beta-Si3N4, Hf-for-Si substitution (Hf_Si)
functional: DD-RSH-CAM
remark: this charge state isn't settled
nearest-neighbour Hf–N distance, charge state -2: 2.00 Å
off-center displacement of Hf (charge state -2): 0.31 Å
nearest-neighbour Hf–N distance, charge state -4: 1.92 Å
off-center displacement of Hf (charge state -4): 0.58 Å